MnReIr8 (space group P4/m, No. 83), 120° spiral magnetic order
functional: AM05
remark: doubtful
energy relative to the parallel start: 18.14 meV per Mn atom